Computed values

At the PET-OMat-S (machine-learned potential) level, TaNbTe₈ [#89] shows a frequency of the lowest Γ-point optical mode (negative values denote imaginary frequencies) of 59.54 cm-1.